At the r²SCAN+rVV10 level, Gd-doped wurtzite AlN with Gd on 8.33% of cation sites (film orientation (0001), +2% biaxial strain, Al44Gd4N48 simulation cell, one quasi-random structure) (remark: the same calculation in HSE06 missed its lab check; 4f levels left out) shows a calculated bandgap energy (counting any defect levels) of 3.9 eV. According to DD-PBE0 on r²SCAN+rVV10 geometries, anatase-phase TiO2 with 2 Al substituted for Ti and 1 O atom removed in a cell of 8 formula units (lowest arrangement found, (001) film at 0% biaxial strain, space group P-1) (remark: not checked against measurements; the anatase cell is partly reconstructed) has a calculated bandgap energy of 4.5 eV. At the HSE06 on r²SCAN+rVV10 geometries level, monolayer H-MoTe2 on a polar monolayer of α-In2Se3-type Ga2S3 (1×1 on 1×1 cells, the polar layer strained to fit, the polar layer's dipole towards H-MoTe2, which lies on its fourfold side) (remark: not checked against measurements) shows a calculated bandgap energy of 1.5 eV. At the HSE06 on r²SCAN+rVV10 geometries level, Gd-doped wurtzite GaN with Gd on 8.33% of cation sites ((0001) film, -1% biaxial strain, one Ga44Gd4N48 SQS, lowest-barrier unconstrained switching path found, 48 f.u.) (remark: 4f levels left out) shows a calculated bandgap energy (at the transition state) of 3.1 eV. At the HSE level, HfO2:Cd (3.12 cat%) in the monoclinic P21/c phase with compensating V_O on 1.56% of sites (relaxed lattice parameters and positions (zero stress), one Hf31CdO63 SQS, no configurational averaging) (remark: not checked against measurements) shows a calculated bandgap energy (counting any defect levels) of 5.3 eV. According to DFT-LDA, zinc blende AlN co-doped with 16.7% Mg and 8.33% Ta on the cation sites (relaxed lattice parameters and positions (zero stress), one Al36Mg8Ta4N48 SQS, no configurational averaging) (remark: the same calculation in HSE06 missed its lab check) has a calculated bandgap energy (counting any defect levels) of 0.7 eV. At the HSE06 on r²SCAN+rVV10 geometries level, layered hexagonal (held flat) GaN with Zn on 25% of the cation sites and Zr on 25% of the cation sites (stress-free, one quasi-random Ga24Zn12Zr12N48 cell) (remark: this method missed its lab check) shows a calculated bandgap energy (counting any defect levels) of 2.2 eV. According to GGA-PBEsol, monoclinic (P21/c) HfO2 with Al on 6.25% of the cation sites and compensating vacancies on 1.56% of the O sites, with the dopants filling adjacent cation planes in turn, normal to the polar phase's c axis (stress-free, Hf30Al2O63 cell) (remark: not checked against measurements) has a calculated bandgap energy (counting any defect levels) of 4.0 eV. According to HSE, wurtzite GaN with Be on 4.17% of the cation sites and Sn on 4.17% of the cation sites (stress-free, one quasi-random Ga44Be2Sn2N48 cell) (remark: this method missed its lab check) has a calculated bandgap energy (counting any defect levels) of 3.0 eV. According to HSE, wurtzite GaN with B on 20.8% of the cation sites (stress-free, one quasi-random Ga38B10N48 cell) (remark: this method missed its lab check) has a calculated bandgap energy (counting any defect levels) of 3.4 eV. According to HSE06 on r²SCAN+rVV10 geometries, HfO2 in the orthorhombic Pbcn structure with 6.25% Fe on the cation sublattice and 1.56% charge-compensating vacancies on the O sublattice (relaxed lattice parameters and positions (zero stress), one Hf30Fe2O63 SQS, no configurational averaging) (remark: not checked against measurements) has a calculated bandgap energy (counting any defect levels) of 4.0 eV. At the optB86b-vdW level, a parallel bilayer of WSi2N4 on MoSi2N4 in AbBcBbA BcCaCcB stacking (sites lettered from the bottom, anions in capitals, strained to a common lattice) (remark: not checked against measurements) shows a calculated bandgap energy of 1.6 eV. At the DD-PBE0 on r²SCAN+rVV10 geometries level, perovskite SrHfO3 with 2 substitutional Nb_Hf and 1 V_Sr in 8 formula units (most stable configuration found, fully relaxed cell, P1 symmetry) (remark: not checked against measurements) shows a calculated bandgap energy of 5.2 eV. At the HSE level, monoclinic (P21/c) Hf0.5Zr0.5O2 with Al on 3.12% of the cation sites and F on 1.56% of the anion sites (stress-free, one quasi-random Zr16Hf15AlO63F cell) (remark: not checked against measurements) shows a calculated bandgap energy (counting any defect levels) of 5.5 eV. At the HSE06 on r²SCAN+rVV10 geometries level, silicon-doped Hf0.5Zr0.5O2, monoclinic P21/c polymorph, 6.25% cation-site doping (+3% biaxial strain relative to the polar phase's (111) plane, lowest-energy orientation for this phase, one Hf15Zr15Si2O64 SQS cell) (remark: not checked against measurements) shows a calculated bandgap energy (counting any defect levels) of 5.4 eV. At the r²SCAN+rVV10 level, polar orthorhombic (Pca21) Hf0.5Zr0.5O2 with Mg on 3.12% of the cation sites and compensating vacancies on 1.56% of the O sites (clamped to the polar phase's (111) plane at 0% biaxial strain, in its own lowest orientation, one quasi-random Zr16Hf15MgO63 cell) (remark: not checked against measurements) shows a calculated bandgap energy (counting any defect levels) of 4.1 eV. According to HSE06 on r²SCAN+rVV10 geometries, perovskite SrTiO3 with 1 substitutional Ca_Ti and 1 V_O in 8 formula units (most stable configuration found, fully relaxed cell, P1 symmetry) (remark: not checked against measurements) has a calculated bandgap energy of 3.6 eV. At the HSE06 on r²SCAN+rVV10 geometries level, Hf0.5Zr0.5O2 in the antipolar Pbca structure with a cation-site Ti doping level of 6.25% (+3% biaxial strain relative to the polar phase's (001) plane, lowest-energy orientation for this phase, one Hf15Zr15Ti2O64 SQS cell) (remark: not checked against measurements) shows a calculated bandgap energy (counting any defect levels) of 4.5 eV. At the HSE06 on r²SCAN+rVV10 geometries level, HfO2 (polar orthorhombic Pca2₁) doped with Mg on 3.12% of the cation sublattice and charge-balanced by vacancies on 1.56% of O sites ((111) film, 0% biaxial strain, one Hf31MgO63 SQS, lowest-barrier unconstrained switching path found, 32 f.u.) shows a calculated bandgap energy (at the transition state) of 5.6 eV. According to HSE06 on r²SCAN+rVV10 geometries, Ga-doped wurtzite Al0.67Sc0.33N with Ga on 50% of cation sites (zero external stress, single Ga24Sc16Al8N48 SQS cell, lowest-lying free (unconstrained) switching path found, 48-f.u. cell) has a calculated bandgap energy (at the transition state) of 3.7 eV. According to r²SCAN+rVV10, the 180° domain boundary on (11-20) in wurtzite AgI (armchair polarity inversion boundary) (remark: not checked against measurements; small changes of the gap are unreliable) has a calculated bandgap energy (of a single domain, on the supercell's k-mesh) of 1.8 eV, a calculated bandgap energy (with the walls, on the supercell's k-mesh) of 1.7 eV, a ΔEv (relative to single domain) of -0.04 eV and a CBM relative to the single-domain CBM of -0.08 eV. According to HSE06 on r²SCAN+rVV10 geometries, tetragonal (P42/nmc) ZrO2 with Co on 3.12% of the cation sites and compensating vacancies on 1.56% of the O sites (stress-free, one quasi-random Zr31CoO63 cell) (remark: not checked against measurements) has a calculated bandgap energy (counting any defect levels) of 4.5 eV. At the DD-PBE0 on r²SCAN+rVV10 geometries level, a coherent rutile TiO2/HfO2 multilayer with periodic (100) stacking (2 and 1 cation planes in turn, stress-free, space group Pnn2) (remark: not checked against measurements; the rutile cell can't hold a distortion that may lower it) shows a calculated bandgap energy of 3.6 eV. At the HSE06 on r²SCAN+rVV10 geometries level, HfO2 (polar orthorhombic Pca2₁) doped with Sr on 3.12% of the cation sublattice and charge-balanced by vacancies on 1.56% of O sites ((111) thin film, in-plane biaxial strain 0%, one Hf31SrO63 quasirandom supercell, homogeneous ferroelectric switching along the polar/spacer layer-exchange path) (remark: another path to the same state is lower) shows a calculated bandgap energy (at the transition state) of 5.4 eV. At the DD-PBE0 on r²SCAN+rVV10 geometries level, perovskite SrTiO3 with 2 substitutional Ga_Ti and 1 V_O in 4 formula units (lowest arrangement found, stress-free, space group Amm2) (remark: not checked against measurements) shows a calculated bandgap energy of 4.9 eV. At the r²SCAN level, tetragonal (P42/nmc) Hf0.5Zr0.5O2 with La on 12.5% of the cation sites, Ti on 6.25% of the cation sites and compensating vacancies on 3.12% of the O sites (stress-free, one quasi-random Hf13Zr13La4Ti2O62 cell) (remark: not checked against measurements; the tetragonal cell is distorted, and is tetragonal only on average) shows a calculated bandgap energy (counting any defect levels) of 3.6 eV. At the DD-PBE0 on r²SCAN+rVV10 geometries level, lanthanum- and tantalum-doped TiO2 anatase (1 La and 1 Ta in place of titanium in 8 formula units) (most stable configuration found, fully relaxed cell, P1 symmetry) (remark: not checked against measurements) shows a calculated bandgap energy of 3.8 eV. According to DFT-LDA, antipolar orthorhombic (Pbca) ZrO2 with Sn on 18.8% of the cation sites (stress-free, one quasi-random Zr26Sn6O64 cell) (remark: not checked against measurements) has a calculated bandgap energy (counting any defect levels) of 3.4 eV. At the r²SCAN level, antipolar orthorhombic Hf0.5Zr0.5O2 (space group Pbca) with substitutional molybdenum at 12.5% of cation sites and charge-compensating vacancies at 6.25% of cation sites (relaxed lattice parameters and positions (zero stress), one Zr14Hf12Mo4O64 SQS, no configurational averaging) (remark: not checked against measurements) shows a calculated bandgap energy (counting any defect levels) of 2.0 eV. At the r²SCAN level, ZrO2 in the antipolar Pbca structure with a cation-site Ce doping level of 6.25% (+3% biaxial strain relative to the polar phase's (111) plane, lowest-energy orientation for this phase, one Zr30Ce2O64 SQS cell) (remark: not checked against measurements) shows a calculated bandgap energy (counting any defect levels) of 2.2 eV. At the HSE06 on r²SCAN+rVV10 geometries level, a parallel bilayer of WS2 in AbA BcB stacking (under a vertical pressure of 2 GPa, sites lettered from the bottom, anions in capitals) (remark: not checked against measurements) shows a calculated bandgap energy of 1.7 eV. At the HSE06 on r²SCAN+rVV10 geometries level, Hf0.5Zr0.5O2 (polar orthorhombic Pca2₁) doped with Al on 6.25% of the cation sublattice and charge-balanced by vacancies on 1.56% of O sites ((001) film with εxx = εyy = -2% in the film plane, one Hf15Zr15Al2O63 SQS supercell, homogeneous reversal via space group Pbcm, O atoms traversing the cation planes) shows a calculated bandgap energy (at the transition state) of 4.9 eV.